Relaxed structures from a DFT study of the reaction SiH3* → SiH2* + H* (decomposition of an adsorbed fragment; the group's H moves to a surface C atom that is two bonds from its site) at two neighbouring top atoms (C-SiH3 and bare C) on otherwise H-covered diamond(111)

They can include metastable forms, forms that only their symmetry keeps from distorting, and reference structures, such as a clean host or a free molecule. Many lattices were held, and may come from another functional. Learned potentials proposed many of the starting structures, and made any amorphous part.

A slab (96 C, 33 H and 1 Si atoms, net moment 1 μB), relaxed in r2SCAN+rVV10 with the first 48 atoms held:
130
Lattice="10.0618 0 0 -5.0309 8.7138 0 0 0 20" pbc="T T F"
H 1.258 0.726 6
H 3.773 0.726 6
H 6.289 0.726 6
H 8.804 0.726 6
H 0 2.905 6
H 2.515 2.905 6
H 5.031 2.905 6
H 7.546 2.905 6
H -1.258 5.083 6
H 1.258 5.083 6
H 3.773 5.083 6
H 6.289 5.083 6
H -2.515 7.261 6
H 0 7.261 6
H 2.515 7.261 6
H 5.031 7.261 6
C 1.258 0.726 7.08
C 3.773 0.726 7.08
C 6.289 0.726 7.08
C 8.804 0.726 7.08
C 0 2.905 7.08
C 2.515 2.905 7.08
C 5.031 2.905 7.08
C 7.546 2.905 7.08
C -1.258 5.083 7.08
C 1.258 5.083 7.08
C 3.773 5.083 7.08
C 6.289 5.083 7.08
C -2.515 7.261 7.08
C 0 7.261 7.08
C 2.515 7.261 7.08
C 5.031 7.261 7.08
C 0 0 7.593
C 2.515 0 7.593
C 5.031 0 7.593
C 7.546 0 7.593
C -1.258 2.179 7.593
C 1.258 2.179 7.593
C 3.773 2.179 7.593
C 6.289 2.179 7.593
C -2.515 4.357 7.593
C 0 4.357 7.593
C 2.515 4.357 7.593
C 5.031 4.357 7.593
C -3.773 6.535 7.593
C -1.258 6.535 7.593
C 1.258 6.535 7.593
C 3.773 6.535 7.593
C -0.001 0 9.134
C 2.516 0.001 9.137
C 5.031 0 9.133
C 7.547 0 9.134
C -1.259 2.179 9.133
C 1.258 2.18 9.138
C 3.774 2.18 9.138
C 6.289 2.179 9.133
C -2.516 4.358 9.132
C 0.001 4.356 9.137
C 2.515 4.356 9.14
C 5.029 4.356 9.139
C -1.258 6.536 9.132
C 1.258 6.535 9.133
C 3.773 6.535 9.134
C 6.288 6.534 9.133
C -0.003 1.454 9.641
C 2.518 1.457 9.648
C 5.032 1.452 9.646
C 7.547 1.452 9.647
C -1.258 3.631 9.645
C 6.29 3.631 9.645
C -2.515 5.809 9.647
C -0.001 5.81 9.644
C 2.516 5.809 9.648
C 5.031 5.809 9.648
C -3.774 7.984 9.641
C -1.258 7.987 9.646
C 1.258 7.987 9.646
C 3.773 7.987 9.649
C 1.261 3.629 9.658
C 3.769 3.629 9.66
C 2.512 1.449 11.221
C 0.001 1.45 11.206
C 5.033 1.452 11.191
C 7.547 1.452 11.195
C -1.26 3.631 11.19
C 1.256 3.633 11.217
C 3.773 3.629 11.222
C 6.291 3.632 11.188
C -2.516 5.811 11.195
C -0.002 5.812 11.188
C 2.515 5.811 11.193
C 5.032 5.811 11.196
C -3.774 7.99 11.207
C -1.257 7.986 11.193
C 1.258 7.988 11.193
C 3.773 7.988 11.198
C 1.255 0.722 11.582
C 3.779 0.719 11.684
C 6.289 0.726 11.68
C 8.803 0.724 11.688
C -0.008 2.907 11.687
C 5.042 2.903 11.681
C 7.546 2.906 11.679
C -1.258 5.084 11.679
C 1.253 5.093 11.68
C 3.775 5.088 11.688
C 6.289 5.083 11.681
C -2.513 7.262 11.687
C 0 7.261 11.679
C 2.515 7.262 11.682
C 5.028 7.262 11.689
C 2.511 2.903 11.754
H 3.801 0.697 12.788
H 6.288 0.726 12.786
H 8.799 0.723 12.793
H -0.043 2.908 12.79
H 5.077 2.896 12.781
H 7.545 2.909 12.785
H -1.254 5.083 12.785
H 1.242 5.126 12.781
H 3.781 5.112 12.795
H 6.289 5.079 12.787
H -2.508 7.262 12.792
H -0.001 7.258 12.785
H 2.513 7.261 12.788
H 5.026 7.26 12.794
Si 2.444 2.802 13.698
H 2.049 1.435 14.121
H 1.464 3.735 14.307
H 3.741 3.117 14.352

A slab (96 C, 33 H and 1 Si atoms, net moment 1 μB), relaxed in r2SCAN+rVV10 with the first 48 atoms held:
130
Lattice="10.0618 0 0 -5.0309 8.7138 0 0 0 20" pbc="T T F"
H 1.258 0.726 6
H 3.773 0.726 6
H 6.289 0.726 6
H 8.804 0.726 6
H 0 2.905 6
H 2.515 2.905 6
H 5.031 2.905 6
H 7.546 2.905 6
H -1.258 5.083 6
H 1.258 5.083 6
H 3.773 5.083 6
H 6.289 5.083 6
H -2.515 7.261 6
H 0 7.261 6
H 2.515 7.261 6
H 5.031 7.261 6
C 1.258 0.726 7.08
C 3.773 0.726 7.08
C 6.289 0.726 7.08
C 8.804 0.726 7.08
C 0 2.905 7.08
C 2.515 2.905 7.08
C 5.031 2.905 7.08
C 7.546 2.905 7.08
C -1.258 5.083 7.08
C 1.258 5.083 7.08
C 3.773 5.083 7.08
C 6.289 5.083 7.08
C -2.515 7.261 7.08
C 0 7.261 7.08
C 2.515 7.261 7.08
C 5.031 7.261 7.08
C 0 0 7.593
C 2.515 0 7.593
C 5.031 0 7.593
C 7.546 0 7.593
C -1.258 2.179 7.593
C 1.258 2.179 7.593
C 3.773 2.179 7.593
C 6.289 2.179 7.593
C -2.515 4.357 7.593
C 0 4.357 7.593
C 2.515 4.357 7.593
C 5.031 4.357 7.593
C -3.773 6.535 7.593
C -1.258 6.535 7.593
C 1.258 6.535 7.593
C 3.773 6.535 7.593
C 2.516 0.001 9.137
C 5.031 0 9.133
C 7.547 0 9.134
C 10.061 0 9.135
C -1.259 2.179 9.133
C 1.258 2.18 9.139
C 3.774 2.18 9.138
C 6.289 2.178 9.133
C -2.515 4.358 9.132
C 0.001 4.356 9.137
C 2.515 4.356 9.14
C 5.029 4.356 9.138
C -1.258 6.536 9.132
C 1.258 6.535 9.133
C 3.773 6.535 9.134
C 6.288 6.534 9.133
C -0.003 1.454 9.642
C 2.519 1.457 9.649
C 5.031 1.452 9.647
C 7.547 1.452 9.647
C -1.258 3.631 9.645
C 6.29 3.632 9.644
C -2.516 5.81 9.646
C -0.001 5.81 9.644
C 2.516 5.809 9.648
C 5.031 5.809 9.648
C -3.773 7.984 9.641
C -1.258 7.987 9.647
C 1.258 7.988 9.647
C 3.773 7.987 9.649
C 1.261 3.629 9.659
C 3.769 3.629 9.66
C 2.513 1.449 11.222
C 0.001 1.45 11.207
C 5.033 1.452 11.192
C 7.548 1.452 11.195
C -1.26 3.631 11.19
C 1.256 3.632 11.218
C 3.773 3.629 11.222
C 6.292 3.632 11.187
C -2.516 5.811 11.195
C -0.002 5.812 11.187
C 2.515 5.811 11.194
C 5.032 5.811 11.196
C -3.774 7.989 11.207
C -1.257 7.986 11.193
C 1.258 7.988 11.194
C 3.773 7.988 11.198
C 1.256 0.722 11.582
C 3.779 0.719 11.685
C 6.289 0.726 11.681
C 8.803 0.724 11.689
C -0.008 2.907 11.688
C 5.042 2.904 11.68
C 7.546 2.906 11.678
C -1.258 5.084 11.678
C 1.253 5.093 11.68
C 3.775 5.088 11.689
C 6.29 5.083 11.68
C -2.513 7.262 11.687
C 0 7.261 11.679
C 2.515 7.262 11.683
C 5.029 7.262 11.689
C 2.511 2.903 11.755
H 3.8 0.697 12.79
H 6.288 0.726 12.787
H 8.8 0.723 12.794
H -0.043 2.908 12.791
H 5.079 2.899 12.779
H 7.545 2.91 12.784
H -1.253 5.083 12.784
H 1.241 5.126 12.78
H 3.781 5.112 12.795
H 6.29 5.078 12.787
H -2.508 7.262 12.792
H -0.001 7.257 12.785
H 2.513 7.261 12.789
H 5.027 7.26 12.794
Si 2.45 2.804 13.7
H 2.008 1.454 14.132
H 3.76 3.066 14.347
H 1.511 3.775 14.314

A slab (96 C, 33 H and 1 Si atoms, net moment 1 μB), relaxed in r2SCAN+rVV10 with the first 48 atoms held:
130
Lattice="10.0618 0 0 -5.0309 8.7138 0 0 0 20" pbc="T T F"
H 1.258 0.726 6
H 3.773 0.726 6
H 6.289 0.726 6
H 8.804 0.726 6
H 0 2.905 6
H 2.515 2.905 6
H 5.031 2.905 6
H 7.546 2.905 6
H -1.258 5.083 6
H 1.258 5.083 6
H 3.773 5.083 6
H 6.289 5.083 6
H -2.515 7.261 6
H 0 7.261 6
H 2.515 7.261 6
H 5.031 7.261 6
C 1.258 0.726 7.08
C 3.773 0.726 7.08
C 6.289 0.726 7.08
C 8.804 0.726 7.08
C 0 2.905 7.08
C 2.515 2.905 7.08
C 5.031 2.905 7.08
C 7.546 2.905 7.08
C -1.258 5.083 7.08
C 1.258 5.083 7.08
C 3.773 5.083 7.08
C 6.289 5.083 7.08
C -2.515 7.261 7.08
C 0 7.261 7.08
C 2.515 7.261 7.08
C 5.031 7.261 7.08
C 0 0 7.593
C 2.515 0 7.593
C 5.031 0 7.593
C 7.546 0 7.593
C -1.258 2.179 7.593
C 1.258 2.179 7.593
C 3.773 2.179 7.593
C 6.289 2.179 7.593
C -2.515 4.357 7.593
C 0 4.357 7.593
C 2.515 4.357 7.593
C 5.031 4.357 7.593
C -3.773 6.535 7.593
C -1.258 6.535 7.593
C 1.258 6.535 7.593
C 3.773 6.535 7.593
C 0 0 9.133
C 2.515 0.001 9.136
C 5.031 0 9.133
C 7.546 0 9.134
C -1.258 2.178 9.133
C 1.258 2.179 9.138
C 3.772 2.179 9.138
C 6.289 2.178 9.133
C -2.515 4.357 9.131
C 0.001 4.356 9.137
C 2.515 4.356 9.14
C 5.03 4.356 9.137
C -3.773 6.536 9.132
C -1.258 6.535 9.132
C 1.258 6.535 9.133
C 3.773 6.535 9.134
C 0 1.452 9.647
C 5.031 1.452 9.647
C 7.546 1.452 9.646
C -1.258 3.631 9.645
C 6.29 3.631 9.644
C -2.516 5.809 9.645
C -0.001 5.81 9.645
C 2.516 5.809 9.648
C 5.031 5.81 9.646
C -3.773 7.987 9.645
C -1.258 7.987 9.645
C 1.258 7.988 9.646
C 3.773 7.987 9.647
C 2.515 1.456 9.654
C 1.261 3.629 9.658
C 3.77 3.629 9.658
C -0.002 1.451 11.193
C 2.515 1.451 11.209
C 5.033 1.452 11.192
C 7.546 1.452 11.194
C -1.26 3.631 11.189
C 1.256 3.632 11.218
C 3.776 3.631 11.219
C 6.292 3.631 11.188
C -2.515 5.809 11.193
C -0.002 5.811 11.19
C 2.515 5.811 11.194
C 5.033 5.811 11.192
C -3.774 7.986 11.192
C -1.258 7.986 11.191
C 1.258 7.988 11.194
C 3.773 7.987 11.195
C 1.255 0.72 11.678
C 3.776 0.721 11.679
C 6.289 0.726 11.681
C 8.803 0.725 11.681
C -0.009 2.903 11.682
C 2.516 2.904 11.746
C 5.042 2.904 11.681
C 7.546 2.906 11.678
C -1.258 5.083 11.679
C 1.254 5.092 11.683
C 3.777 5.091 11.684
C 6.289 5.083 11.679
C -2.515 7.261 11.68
C -0.001 7.262 11.679
C 2.515 7.262 11.681
C 5.032 7.261 11.681
H 1.251 0.71 12.786
H 3.779 0.712 12.789
H 6.287 0.727 12.787
H 8.801 0.723 12.787
H -0.043 2.898 12.785
H 5.078 2.898 12.781
H 7.545 2.909 12.784
H -1.255 5.081 12.785
H 1.248 5.119 12.786
H 3.782 5.115 12.79
H 6.288 5.08 12.785
H -2.515 7.262 12.786
H -0.003 7.262 12.785
H 2.514 7.26 12.788
H 5.034 7.261 12.787
Si 2.506 2.848 13.705
H 1.405 3.615 14.347
H 3.761 3.305 14.362
